Computed values

Calculations on Gd2SnO2Cl4 (P-3m1) with r²SCAN+rVV10 yield a quadrupolar splitting (QS) of tin-119 of 0.03 mm/s. With r2SCAN, we obtain for triclinic Mg2B2O5 (remark: or more) a largest principal effective mass of holes of 50 m_e. Calculations on BaMg2Si2 (I4/mmm) with r2SCAN yield a room-temperature resistivity of 65.1 micro-ohm cm. Calculations on Mg2NiH4 (P-421c) (carriers: electrons) with a calculation of masses (PBEsol's bands fitted to HSE06's, without spin-orbit coupling) yield a HSE06 electron effective mass along the lightest direction of 0.46 m_e, a HSE06 electron effective mass along the heaviest direction of 1.01 m_e, a density of states effective mass for electrons mde with the HSE06 hybrid functional of 1.32 m_e, an assured electron density-of-states effective mass (HSE06) of 1.32 m_e, an electron Fermi-surface complexity factor calculated with the HSE06 hybrid functional of 2.5 and an assured HSE06 conduction-band complexity factor of 2.5. With HSE06, we obtain for Li(H2S)(SH) (C2/m) a computed energy band gap of 5.05 eV. Calculations on ordered Hf0.5Ti0.5S2 (P-3m1) with r²SCAN+D4 with independent particles and HSE06's gap yield a difference in optical absorption threshold between polarizations of 0.26 eV. With r2SCAN, we obtain for Ba3In2N4 (C2/c) a V/N of 20.2 Å^3/atom. With PBEsol, we obtain for BaCoPtGe2 (I-4m2) a formation enthalpy of -0.55 eV atom⁻¹. With r²SCAN+rVV10, we obtain for Ac2SnTe4Se3 (Ama2) a formation enthalpy of -1.27 eV atom⁻¹. With r2SCAN, we obtain for Zn3BeS4 (Pm) a density ρ of 3.80 g/cc, an energy relative to the most stable decomposition products of 28 meV/atom and a cohesive energy of 3.52 eV atom⁻¹. With r²SCAN+rVV10, we obtain for BaSnTeS (P4/nmm) a net magnetic moment μ of 0.00 μB/atom. With at 0 K, the Pockels tensor, we obtain for In2Nb4O11 (R-3c) a largest clamped electro-optic coefficient of 0.00 pm/V, a maximum clamped electro-optic figure of merit n³r/ε (ε along the field) of 0.00 pm/V and a max. n³r^S of 0.00 pm/V. With r2SCAN, we obtain for Cs2LiPS4 (Imm2) a V/N of 30.7 Å^3/atom. With r²SCAN+D4, we obtain for Ge2Te3I4 (P-3m1) a mh* along the lightest direction of 0.49 m_e, a splitting between the top two valence bands at the VBM of 0.29 eV and an average in-plane electron effective mass of 0.12 m_e. With r²SCAN+rVV10, we obtain for LaBiSe (I4/mmm) a formation enthalpy of -1.66 eV atom⁻¹. With r2SCAN, we obtain for RbAlO2 (Fd-3m) a computed energy band gap of 4.26 eV. Calculations on Li5NBr2 (Immm) with the Bethe-Salpeter equation (on r²SCAN's bands) yield a S1 exciton binding energy (BSE) of 0.552 eV. With r2SCAN, we obtain for La2YbTh2 (R-3m) a formation enthalpy of 0.05 eV atom⁻¹. Calculations on Na3BAs2 (R-3c) with r²SCAN+rVV10 yield a net magnetic moment μ of 0.00 μB/atom. Calculations on Na2ZnNCl (P4/mmm) with an independent-particle absorption spectrum (r²SCAN+rVV10, shifted to HSE06's gap) yield a birefringence (λ = 589 nm) of 0.372, a real part of the complex refractive index at 589 nm of 1.99 and a computed absorption onset relative to the band gap of 1.29 eV. With GW (G0W0@r²SCAN), we obtain for zincblende AlAs a computed energy band gap of 2.51 eV. As measured, it has a band gap of 2.16 eV (cubic, indirect). With r2SCAN, we obtain for monoclinic Sr2CdWO6 a density ρ of 6.90 g/cc, an energy relative to the most stable decomposition products of -14 meV/atom and a cohesive energy of 5.60 eV atom⁻¹. With r2SCAN, we obtain for Rb2Pt2Sn (P-3m1) a computed energy band gap of 0.00 eV. With r²SCAN+rVV10, we obtain for Bi2PoTe2 (R-3m) a formation enthalpy of -0.21 eV atom⁻¹.